First-principles data

Calculations on CdPdCl6 (P-31c) with r2SCAN+rVV10 yield an energy cost of Cl2 loss of 0.85 eV per molecule and a mass of Cl2 liberated in step 1 per unit mass of starting material of 8.2 %.
Calculations on CuAlCl4 (P-42c) with r2SCAN+rVV10 yield an energy cost of Cl2 loss of 2.54 eV per molecule and a mass of Cl2 liberated in step 1 per unit mass of starting material of 15.3 %.